DFT results

sulfur-doped GaAs (F-43m) with a dopant concentration of 6.9×10²⁰ atoms/cm³ (3.12% of the arsenic replaced) (neutral dopants in a periodic supercell, undoped r2SCAN lattice parameters, without SOC) was studied in HSE06 on r2SCAN geometries (remark: this method missed its lab check), where its calculated ΔE_g (undoped host, same electron density, jellium background) equals -0.016 eV.
InAs (F-43m) with Cd on 3.12% of the In sites (5.6×10²⁰ cm⁻³) (periodic array of neutral dopants, at the undoped r2SCAN+rVV10 lattice, no spin-orbit coupling) was studied in TASK on r2SCAN geometries (remark: the same calculation in HSE06 missed its lab check), where its calculated E_g(charged) − E_g(neutral) for the undoped host with as many holes in jellium equals 0.012 eV, its upward shift of the absorption onset energy (pristine host, same hole density, uniform neutralising background) equals 0.376 eV, its hole optical mass in the jellium-doped pure host at equal carrier density equals 0.462 m₀ and its unscreened plasma energy E_p of the host crystal with the same hole density compensated by jellium instead of dopant ions equals 1.29 eV.
Within LAK on r2SCAN geometries, GaAs (F-43m) with Zn on 6.25% of the Ga sites (1.4×10²¹ cm⁻³) (periodic array of neutral dopants, at the undoped r2SCAN lattice, no spin-orbit coupling) (remark: the same calculation in HSE06 missed its lab check) is found to have a calculated E_g(charged) − E_g(neutral) for the undoped host with as many holes in jellium of 0.001 eV, an upward shift of the absorption onset energy (pristine host, same hole density, uniform neutralising background) of 0.626 eV, a hole optical mass in the jellium-doped pure host at equal carrier density of 0.456 m₀ and an unscreened plasma energy E_p of the host crystal with the same hole density compensated by jellium instead of dopant ions of 2.04 eV.
Within r2SCAN, heavily antimony-doped 3C-SiC (F-43m, doping concentration 1.5×10²¹ cm⁻³, 3.12% C-site substitution) (neutral dopants in a periodic supercell, undoped r2SCAN lattice parameters, without SOC) (remark: the same calculation in HSE06 missed its lab check) is found to have a calculated ΔE_g (undoped host, same electron density, jellium background) of -0.013 eV, an optical mass m_opt with the donors replaced by host atoms and jellium at the same free-electron count of 0.371 m₀ and an unscreened ħω_p (undoped host, same electron count, jellium background) of 2.37 eV.
Mg-substituted InP (F-43m, In-site dopant fraction 6.25%, dopant concentration 1.2×10²¹ cm⁻³) (periodically arranged neutral impurities, cell dimensions from r2SCAN+rVV10 for the undoped crystal, no spin-orbit interaction) was studied in LAK on r2SCAN geometries (remark: the same calculation in HSE06 missed its lab check), where its calculated E_g(charged) − E_g(neutral) for the undoped host with as many holes in jellium equals 0.018 eV, its upward shift of the absorption onset energy (pristine host, same hole density, uniform neutralising background) equals 0.477 eV, its hole optical mass in the jellium-doped pure host at equal carrier density equals 0.581 m₀ and its unscreened plasma energy E_p of the host crystal with the same hole density compensated by jellium instead of dopant ions equals 1.71 eV.
Within r2SCAN, crystalline silicon (Fd-3m) with 9.2×10²⁰ cm⁻³ of indium impurities occupying 1.85% of the lattice sites (neutral dopants in a periodic supercell, undoped r2SCAN lattice parameters, without SOC) (remark: the same calculation in HSE06 missed its lab check) is found to have a calculated E_g(charged) − E_g(neutral) for the undoped host with as many holes in jellium of 0.019 eV, a hole optical mass in the jellium-doped pure host at equal carrier density of 0.373 m₀ and an unscreened plasma energy E_p of the host crystal with the same hole density compensated by jellium instead of dopant ions of 1.84 eV.
InGaZnO4 (space group R3m) doped with 3.1×10²¹ cm⁻³ Lu on 25% of the Zn sites (Ga/Zn layer-ordered crystal, periodic neutral dopants, pristine r2SCAN cell, no SOC) was studied in TASK on r2SCAN geometries (remark: the same calculation in HSE06 missed its lab check), where its calculated ΔE_g (undoped host, same electron density, jellium background) equals -0.074 eV, its shift of the absorption edge to higher energy in the dopant-free host with the same number of extra electrons in jellium equals 1.866 eV, its optical mass m_opt with the donors replaced by host atoms and jellium at the same free-electron count equals 0.649 m₀ and its unscreened ħω_p (undoped host, same electron count, jellium background) equals 2.55 eV.
SnO2 (P42/mnm) with Cl on 3.12% of the O sites (1.7×10²¹ cm⁻³) (periodic array of neutral dopants, at the undoped r2SCAN lattice, site symmetry mm2, no spin-orbit coupling) was studied in TASK on r2SCAN geometries (remark: the same calculation in HSE06 missed its lab check; another form is close in energy, and other methods may prefer it), where its calculated ΔE_g (undoped host, same electron density, jellium background) equals -0.030 eV, its shift of the absorption edge to higher energy in the dopant-free host with the same number of extra electrons in jellium equals 1.717 eV, its optical mass m_opt with the donors replaced by host atoms and jellium at the same free-electron count equals 0.456 m₀ and its unscreened ħω_p (undoped host, same electron count, jellium background) equals 2.28 eV.
Within HSE06 on r2SCAN geometries, GaN (space group P63mc) doped with 1.2×10²¹ cm⁻³ S (2.78% of the N sublattice) (neutral dopants in a periodic supercell, undoped r2SCAN lattice parameters, without SOC) (remark: this method missed its lab check) is found to have a calculated ΔE_g (undoped host, same electron density, jellium background) of -0.132 eV, a shift of the absorption edge to higher energy in the dopant-free host with the same number of extra electrons in jellium of 1.437 eV, an optical mass m_opt with the donors replaced by host atoms and jellium at the same free-electron count of 0.436 m₀ and an unscreened ħω_p (undoped host, same electron count, jellium background) of 1.96 eV.
Within r2SCAN, Si (Fd-3m) with As on 0.463% of the Si sites (2.3×10²⁰ cm⁻³) (periodic array of neutral dopants, at the undoped r2SCAN lattice, no spin-orbit coupling) (remark: the same calculation in HSE06 missed its lab check) is found to have a calculated ΔE_g (undoped host, same electron density, jellium background) of -0.002 eV, an optical mass m_opt with the donors replaced by host atoms and jellium at the same free-electron count of 0.308 m₀ and an unscreened ħω_p (undoped host, same electron count, jellium background) of 1.01 eV.
β-Ga2O3:I (C2/m) with [I] = 1.6×10²¹ cm⁻³ (2.78% of the O sites) (periodic array of neutral dopants, site beside 3 Ga (1 of them tetrahedral), at the undoped r2SCAN lattice, no spin-orbit coupling) was studied in r2SCAN (remark: the same calculation in HSE06 missed its lab check; forms that distort the whole host were lower), where its calculated ΔE_g (undoped host, same electron density, jellium background) equals -0.020 eV, its shift of the absorption edge to higher energy in the dopant-free host with the same number of extra electrons in jellium equals 1.356 eV, its optical mass m_opt with the donors replaced by host atoms and jellium at the same free-electron count equals 0.483 m₀ and its unscreened ħω_p (undoped host, same electron count, jellium background) equals 2.13 eV.
Within TASK on r2SCAN geometries, thallium-doped SiGe (F-43m) with a dopant concentration of 3.7×10²⁰ atoms/cm³ (1.56% of the germanium replaced) (non-SOC calculation, ordered alloy host at its undoped r2SCAN lattice constants, periodic neutral impurity array) (remark: the same calculation in HSE06 missed its lab check) is found to have a calculated E_g(charged) − E_g(neutral) for the undoped host with as many holes in jellium of 0.009 eV, a hole optical mass in the jellium-doped pure host at equal carrier density of 0.273 m₀ and an unscreened plasma energy E_p of the host crystal with the same hole density compensated by jellium instead of dopant ions of 1.36 eV.
Within r2SCAN, SiGe (F-43m) with Sb on 3.12% of the Ge sites (7.3×10²⁰ cm⁻³) (ordered alloy, periodic array of neutral dopants, at the undoped r2SCAN lattice, no spin-orbit coupling) (remark: the same calculation in HSE06 missed its lab check) is found to have a calculated ΔE_g (undoped host, same electron density, jellium background) of -0.008 eV, an optical mass m_opt with the donors replaced by host atoms and jellium at the same free-electron count of 0.369 m₀ and an unscreened ħω_p (undoped host, same electron count, jellium background) of 1.65 eV.
InGaZnO4 (space group R3m) doped with 1.4×10²¹ cm⁻³ F on 2.78% of the O sites (crystal with Ga and Zn in separate layers, periodic array of neutral dopants, site beside 1 Ga and 3 Zn, at the undoped r2SCAN lattice, site symmetry m, no spin-orbit coupling) was studied in r2SCAN (remark: the same calculation in HSE06 missed its lab check; another form is close in energy, and other methods may prefer it), where its calculated ΔE_g (undoped host, same electron density, jellium background) equals -0.002 eV, its shift of the absorption edge to higher energy in the dopant-free host with the same number of extra electrons in jellium equals 1.355 eV, its optical mass m_opt with the donors replaced by host atoms and jellium at the same free-electron count equals 0.465 m₀ and its unscreened ħω_p (undoped host, same electron count, jellium background) equals 2.01 eV.
Within TASK on r2SCAN geometries, the R3m phase of InGaZnO4 with niobium impurities occupying 6.25% of the gallium lattice sites (7.7×10²⁰ per cm³) (layered Ga/Zn ordering, periodically repeated neutral impurities of C_s symmetry, r2SCAN lattice of the pure host crystal, spin-orbit coupling not included) (remark: the same calculation in HSE06 missed its lab check; another form is close in energy, and other methods may prefer it) is found to have a calculated ΔE_g (undoped host, same electron density, jellium background) of -0.023 eV, a shift of the absorption edge to higher energy in the dopant-free host with the same number of extra electrons in jellium of 0.906 eV, an optical mass m_opt with the donors replaced by host atoms and jellium at the same free-electron count of 0.399 m₀ and an unscreened ħω_p (undoped host, same electron count, jellium background) of 1.63 eV.
heavily antimony-doped 3C-SiC (F-43m, doping concentration 1.5×10²¹ cm⁻³, 3.12% Si-site substitution) (neutral dopants in a periodic supercell, undoped r2SCAN lattice parameters, without SOC) was studied in HSE06 on r2SCAN geometries (remark: this method missed its lab check), where its calculated ΔE_g (undoped host, same electron density, jellium background) equals -0.052 eV, its optical mass m_opt with the donors replaced by host atoms and jellium at the same free-electron count equals 0.358 m₀ and its unscreened ħω_p (undoped host, same electron count, jellium background) equals 2.41 eV.
Within LAK on r2SCAN geometries, ZnO (space group P63mc) doped with 2.6×10²¹ cm⁻³ H (6.25% of the O sublattice) (neutral dopants in a periodic supercell, lattice constants fixed at the undoped r2SCAN values, 3m site symmetry, without SOC) (remark: the same calculation in HSE06 missed its lab check; another form is close in energy, and other methods may prefer it) is found to have a calculated ΔE_g (undoped host, same electron density, jellium background) of -0.026 eV, a shift of the absorption edge to higher energy in the dopant-free host with the same number of extra electrons in jellium of 1.948 eV, an optical mass m_opt with the donors replaced by host atoms and jellium at the same free-electron count of 0.579 m₀ and an unscreened ħω_p (undoped host, same electron count, jellium background) of 2.51 eV.
Within TASK on r2SCAN geometries, hexagonal SiC (4H, P6₃mc) containing 3.8×10²⁰ As atoms/cm³ in place of 0.781% of the C atoms (neutral dopant in a periodic supercell, hexagonal site with 4 Si neighbors, undoped r2SCAN lattice parameters, 3m site symmetry, without SOC) (remark: the same calculation in HSE06 missed its lab check; another form is close in energy, and other methods may prefer it) is found to have a calculated ΔE_g (undoped host, same electron density, jellium background) of -0.010 eV, an optical mass m_opt with the donors replaced by host atoms and jellium at the same free-electron count of 0.390 m₀ and an unscreened ħω_p (undoped host, same electron count, jellium background) of 1.16 eV.
Within HSE06 on r2SCAN geometries, Si3Ge (space group P-4m2) with 4.17% of the Si atoms replaced by B (1.5×10²¹ cm⁻³) (ordered alloy, periodic array of neutral dopants, site beside 4 Si, at the undoped r2SCAN lattice, site symmetry -42m, no spin-orbit coupling) (remark: this method missed its lab check; another form is close in energy, and other methods may prefer it) is found to have a calculated E_g(charged) − E_g(neutral) for the undoped host with as many holes in jellium of -0.002 eV, a hole optical mass in the jellium-doped pure host at equal carrier density of 0.374 m₀ and an unscreened plasma energy E_p of the host crystal with the same hole density compensated by jellium instead of dopant ions of 2.36 eV.
Within HSE06 on r2SCAN geometries, SiGe (F-43m) with Bi on 6.25% of the Si sites (1.5×10²¹ cm⁻³) (ordered alloy, periodic array of neutral dopants, at the undoped r2SCAN lattice, no spin-orbit coupling) (remark: this method missed its lab check) is found to have a calculated ΔE_g (undoped host, same electron density, jellium background) of -0.057 eV.
Within HSE06 on r2SCAN geometries, 1.3×10²¹ cm⁻³ Al-doped SiC (polytype 4H, P63mc, Si-site dopant fraction 2.78%) (neutral dopant in a periodic supercell, hexagonal site with 4 C neighbors, undoped r2SCAN lattice parameters, 3m site symmetry, without SOC) (remark: this method missed its lab check; another form is close in energy, and other methods may prefer it) is found to have a calculated E_g(charged) − E_g(neutral) for the undoped host with as many holes in jellium of -0.039 eV, a hole optical mass in the jellium-doped pure host at equal carrier density of 0.962 m₀ and an unscreened plasma energy E_p of the host crystal with the same hole density compensated by jellium instead of dopant ions of 1.39 eV.
InGaZnO4 (R3m) with Zr on 6.25% of the Ga sites (7.7×10²⁰ cm⁻³) (crystal with Ga and Zn in separate layers, periodic array of neutral dopants, at the undoped r2SCAN lattice, no spin-orbit coupling) was studied in r2SCAN (remark: the same calculation in HSE06 missed its lab check), where its calculated ΔE_g (undoped host, same electron density, jellium background) equals -0.001 eV, its shift of the absorption edge to higher energy in the dopant-free host with the same number of extra electrons in jellium equals 1.007 eV, its optical mass m_opt with the donors replaced by host atoms and jellium at the same free-electron count equals 0.390 m₀ and its unscreened ħω_p (undoped host, same electron count, jellium background) equals 1.65 eV.
P-4m2 Si3Ge with 7.5×10²⁰ Bi atoms/cm³ occupying 2.08% of the Si positions (ordered alloy, periodic array of neutral dopants, site beside 2 Si and 2 Ge, at the undoped r2SCAN lattice, site symmetry mm2, no spin-orbit coupling) was studied in TASK on r2SCAN geometries (remark: the same calculation in HSE06 missed its lab check; another form is close in energy, and other methods may prefer it), where its calculated ΔE_g (undoped host, same electron density, jellium background) equals -0.025 eV.
germanium-doped InAs (F-43m) with a dopant concentration of 2.8×10²⁰ atoms/cm³ (1.56% of the arsenic replaced) (periodically arranged neutral impurities, cell dimensions from r2SCAN+rVV10 for the undoped crystal, no spin-orbit interaction) was studied in LAK on r2SCAN geometries (remark: the same calculation in HSE06 missed its lab check), where its calculated E_g(charged) − E_g(neutral) for the undoped host with as many holes in jellium equals 0.002 eV, its upward shift of the absorption onset energy (pristine host, same hole density, uniform neutralising background) equals 0.242 eV, its hole optical mass in the jellium-doped pure host at equal carrier density equals 0.483 m₀ and its unscreened plasma energy E_p of the host crystal with the same hole density compensated by jellium instead of dopant ions equals 0.890 eV.
SiGe (F-43m) with Al on 3.7% of the Si sites (8.7×10²⁰ cm⁻³) (ordered alloy, periodic array of neutral dopants, at the undoped r2SCAN lattice, no spin-orbit coupling) was studied in TASK on r2SCAN geometries (remark: the same calculation in HSE06 missed its lab check), where its calculated E_g(charged) − E_g(neutral) for the undoped host with as many holes in jellium equals 0.021 eV, its hole optical mass in the jellium-doped pure host at equal carrier density equals 0.302 m₀ and its unscreened plasma energy E_p of the host crystal with the same hole density compensated by jellium instead of dopant ions equals 1.99 eV.
Si3Ge (P-4m2) with Te on 2.08% of the Ge sites (2.5×10²⁰ cm⁻³) (ordered alloy, periodic array of neutral dopants, at the undoped r2SCAN lattice, no spin-orbit coupling) was studied in r2SCAN (remark: the same calculation in HSE06 missed its lab check), where its calculated ΔE_g (undoped host, same electron density, jellium background) equals 0.000 eV.
SiGe (F-43m) with In on 3.7% of the Ge sites (8.7×10²⁰ cm⁻³) (ordered alloy, periodic array of neutral dopants, at the undoped r2SCAN lattice, no spin-orbit coupling) was studied in HSE06 on r2SCAN geometries (remark: this method missed its lab check), where its calculated E_g(charged) − E_g(neutral) for the undoped host with as many holes in jellium equals -0.012 eV, its hole optical mass in the jellium-doped pure host at equal carrier density equals 0.326 m₀ and its unscreened plasma energy E_p of the host crystal with the same hole density compensated by jellium instead of dopant ions equals 1.92 eV.
ZnO (P63mc) with Si on 2.08% of the Zn sites (8.8×10²⁰ cm⁻³) (periodic array of neutral dopants, at the undoped r2SCAN lattice, no spin-orbit coupling) was studied in TASK on r2SCAN geometries (remark: the same calculation in HSE06 missed its lab check), where its calculated ΔE_g (undoped host, same electron density, jellium background) equals -0.093 eV, its shift of the absorption edge to higher energy in the dopant-free host with the same number of extra electrons in jellium equals 1.509 eV, its optical mass m_opt with the donors replaced by host atoms and jellium at the same free-electron count equals 0.503 m₀ and its unscreened ħω_p (undoped host, same electron count, jellium background) equals 2.20 eV.
Within TASK on r2SCAN geometries, Bi-substituted SiGe (F-43m, Ge-site dopant fraction 6.25%, dopant concentration 1.5×10²¹ cm⁻³) (non-SOC calculation, ordered alloy host at its undoped r2SCAN lattice constants, periodic neutral impurity array) (remark: the same calculation in HSE06 missed its lab check) is found to have a calculated ΔE_g (undoped host, same electron density, jellium background) of -0.048 eV.
heavily bismuth-doped 3C-SiC (F-43m, doping concentration 1.5×10²¹ cm⁻³, 3.12% C-site substitution) (neutral dopants in a periodic supercell, undoped r2SCAN lattice parameters, without SOC) was studied in r2SCAN (remark: the same calculation in HSE06 missed its lab check), where its calculated ΔE_g (undoped host, same electron density, jellium background) equals -0.013 eV, its optical mass m_opt with the donors replaced by host atoms and jellium at the same free-electron count equals 0.371 m₀ and its unscreened ħω_p (undoped host, same electron count, jellium background) equals 2.37 eV.
Within TASK on r2SCAN geometries, carbon-doped GaAs (F-43m) with a dopant concentration of 3.4×10²⁰ atoms/cm³ (1.56% of the arsenic replaced) (neutral dopants in a periodic supercell, undoped r2SCAN lattice parameters, without SOC) (remark: the same calculation in HSE06 missed its lab check) is found to have a calculated E_g(charged) − E_g(neutral) for the undoped host with as many holes in jellium of 0.004 eV, an upward shift of the absorption onset energy (pristine host, same hole density, uniform neutralising background) of 0.288 eV, a hole optical mass in the jellium-doped pure host at equal carrier density of 0.385 m₀ and an unscreened plasma energy E_p of the host crystal with the same hole density compensated by jellium instead of dopant ions of 1.11 eV.
Within LAK on r2SCAN+rVV10 geometries, As-doped 2H-MoTe2 (P63/mmc) with 2.08% of Te sites substituted (5.4×10²⁰ cm⁻³) (layered bulk, neutral dopants in a periodic supercell, undoped r2SCAN+rVV10 lattice parameters, without SOC) (remark: the same calculation in HSE06 missed its lab check) is found to have a calculated E_g(charged) − E_g(neutral) for the undoped host with as many holes in jellium of -0.001 eV.